trigonal Zn4S3O (P3m1, no. 156), +2% biaxial strain in (0001), no Poisson relaxation by HSE06 hybrid DFT → calculated energy gap 2.11 eV